Computed values

With LAK on r2SCAN geometries, we obtain for tin-doped GaAs (F-43m) with a dopant concentration of 3.4×10²⁰ atoms/cm³ (1.56% of the gallium replaced) (non-SOC calculation, ordered array of neutral impurities, host at its undoped r2SCAN lattice constants) (remark: the same calculation in HSE06 missed its lab check) a calculated bandgap shift of the undoped host with the same number of added electrons and a uniform compensating background of -0.004 eV. With TASK on r2SCAN+rVV10 geometries, we obtain for 2H-MoS2:V (P63/mmc, 12.5% Mo-site substitution, [V] = 2.3×10²¹ cm⁻³) (non-SOC calculation, bulk layered phase, ordered array of charge-neutral dopants, undoped lattice constants from r2SCAN+rVV10) (remark: the same calculation in HSE06 missed its lab check; the band edge that is followed isn't the host's outermost in this method) a calculated change in Eg on adding as many holes to the undoped host in jellium of 0.017 eV. Calculations on 4H-SiC (P63mc) with P on 2.78% of the Si sites (1.3×10²¹ cm⁻³) (periodic array of neutral dopants, site beside 4 C (quasi-cubic), at the undoped r2SCAN lattice, site symmetry 3m, no spin-orbit coupling) with TASK on r2SCAN geometries (remark: the same calculation in HSE06 missed its lab check; another form is close in energy, and other methods may prefer it) yield a calculated bandgap shift of the undoped host with the same number of added electrons and a uniform compensating background of -0.035 eV, an electron optical mass in the jellium-doped pure host at equal carrier density of 0.427 m₀ and an unscreened free-carrier plasma energy of the undoped crystal with as many electrons and a uniform neutralising background of 2.08 eV. Calculations on GaN (P63mc) with O on 1.39% of the N sites (6.1×10²⁰ cm⁻³) (periodic array of neutral dopants, at the undoped r2SCAN lattice, no spin-orbit coupling) with r2SCAN (remark: the same calculation in HSE06 missed its lab check) yield a calculated bandgap shift of the undoped host with the same number of added electrons and a uniform compensating background of -0.012 eV, a blue shift of the absorption edge of the undoped host at the same electron concentration in jellium of 1.079 eV, an electron optical mass in the jellium-doped pure host at equal carrier density of 0.370 m₀ and an unscreened free-carrier plasma energy of the undoped crystal with as many electrons and a uniform neutralising background of 1.51 eV. With LAK on r2SCAN geometries, we obtain for rhombohedral InGaZnO4 (R3m) with Y substituting for 25% of the Zn (3.1×10²¹ dopants per cm³) (ordered uncharged dopants in a crystal with separate gallium and zinc layers, r2SCAN-optimized lattice of the undoped material, spin-orbit effects ignored) (remark: the same calculation in HSE06 missed its lab check) a calculated bandgap shift of the undoped host with the same number of added electrons and a uniform compensating background of 0.034 eV, a blue shift of the absorption edge of the undoped host at the same electron concentration in jellium of 2.003 eV, an electron optical mass in the jellium-doped pure host at equal carrier density of 0.644 m₀ and an unscreened free-carrier plasma energy of the undoped crystal with as many electrons and a uniform neutralising background of 2.56 eV. Calculations on Ga-doped Si3Ge (P-4m2, 1.5×10²¹ cm⁻³, 4.17% of Si sites substituted) (ordered alloy, periodic array of neutral dopants, site beside 2 Si and 2 Ge, at the undoped r2SCAN lattice, site symmetry mm2, no spin-orbit coupling) with TASK on r2SCAN geometries (remark: the same calculation in HSE06 missed its lab check; another form is close in energy, and other methods may prefer it) yield a calculated change in Eg on adding as many holes to the undoped host in jellium of 0.034 eV, a hole optical mass in the jellium-doped pure host at equal carrier density of 0.345 m₀ and an unscreened plasma energy of the undoped host at the same hole concentration with a jellium background of 2.45 eV. Calculations on rhombohedral InGaZnO4 (R3m) with Hf substituting for 25% of the In (3.1×10²¹ dopants per cm³) (ordered uncharged dopants in a crystal with separate gallium and zinc layers, r2SCAN-optimized lattice of the undoped material, spin-orbit effects ignored) with TASK on r2SCAN geometries (remark: the same calculation in HSE06 missed its lab check) yield a calculated bandgap shift of the undoped host with the same number of added electrons and a uniform compensating background of -0.074 eV, a blue shift of the absorption edge of the undoped host at the same electron concentration in jellium of 1.866 eV, an electron optical mass in the jellium-doped pure host at equal carrier density of 0.649 m₀ and an unscreened free-carrier plasma energy of the undoped crystal with as many electrons and a uniform neutralising background of 2.55 eV. Calculations on heavily bismuth-doped SiGe (F-43m, 1.5×10²¹ dopant atoms/cm³ on 6.25% of the silicon sites) (ordered alloy, neutral dopants in a periodic supercell, undoped r2SCAN lattice parameters, without SOC) with TASK on r2SCAN geometries (remark: the same calculation in HSE06 missed its lab check) yield a calculated bandgap shift of the undoped host with the same number of added electrons and a uniform compensating background of -0.048 eV.